Calculations on Ba2GaTaO6 (space group Fm-3m) with mTASK (remark: doubtful) yield an effective mass of electrons of 1.32 mₑ.